{"formula": "GaIn3Se2Te2", "sg": "P3m1", "case": "+0.8% isotropic strain within the (0001) plane", "xc": "r2SCAN+D3(BJ)", "energy relative to the unstrained cell [meV/atom]": 0.889, "mean in-plane stress, positive in tension [GPa]": 0.595}
{"formula": "O3SnTi", "sg": "Amm2", "xc": "r2SCAN meta-GGA", "mean electron mass [m_e]": 1.11}
{"formula": "C3Si2Sn3", "sg": "Amm2", "case": "lattice fixed to that of Ge3Si2C3", "xc": "DFT (PBE)", "density of states within about 0.2 eV of the Fermi level [states/eV per atom]": 0.359}
{"formula": "As2In3Sb", "sg": "I-4m2", "xc": "DFT (PBE)", "remark": "without LO-TO splitting", "top optical phonon [cm-1]": 196}
{"formula": "hcp Cu", "sg": "P6_3/mmc", "xc": "rSCAN", "density of states within about 0.2 eV of the Fermi level [states/eV per atom]": 0.309, "mean Fermi velocity [10⁵ m/s]": 10.29}
{"formula": "N2WZr", "sg": "R-3m", "xc": "DFT (PBE)", "density [g/cm³]": 11.36, "mean distance to the nearest neighbour [Å]": 2.215, "lattice constant a [Å]": 3.182, "lattice constant c [Å]": 15.15, "mean distance from the W site to its 6 nearest neighbours [Å]": 2.200}
{"formula": "α-NaS", "xc": "DFT (PBE)", "hole mass (harmonic mean over directions) [m_e]": 1.062}
{"formula": "GaGe2SbTe5", "sg": "P3m1", "case": "-0.75% isotropic strain within the (0001) plane", "xc": "rev-vdW-DF2", "density of states within about 0.2 eV of the Fermi level [states/eV per atom]": 0.318, "energy relative to the unstrained cell [meV/atom]": 0.747, "mean in-plane stress, positive in tension [GPa]": -0.522}
{"formula": "LiFeCO4", "sg": "Pnma", "xc": "PBE+U", "volume [Å³/atom]": 9.9}
{"formula": "HfMo2N4W", "sg": "P3m1", "case": "under 5 GPa", "xc": "MS2", "density of states within about 0.2 eV of the Fermi level [states/eV per atom]": 0.345}
{"formula": "Sn3S2Se4", "sg": "P3m1", "case": "-0.75% uniaxial strain along [1-100]", "xc": "PBE+D3(BJ)", "remark": "doubtful", "mean electron mass [m_e]": 0.30}
{"formula": "GeO4Si", "sg": "Pmn2_1", "xc": "DFT-LDA", "energy of formation [eV/atom]": -2.50}
{"formula": "Cd4SeTe3", "sg": "R3m", "xc": "DFT (PBEsol)", "theoretical band gap [eV]": 0.27}
{"formula": "In4S3Te3", "sg": "C2/m", "case": "-2% isotropic strain within the (100) plane", "xc": "rVV10", "volume [Å³/atom]": 28.2}
{"formula": "SSn", "case": "2D slab", "xc": "DFT (PBEsol)", "ionization energy [eV]": 4.45}
{"formula": "Cd2SeTe", "sg": "R3m", "xc": "DFT (PBEsol)", "shear modulus (Hill average) [GPa]": 14.55, "Young's modulus (Hill average) [GPa]": 39.49, "elastic constant C11 [GPa]": 69.60, "elastic constant C12 [GPa]": 35.69, "elastic constant C13 [GPa]": 32.32}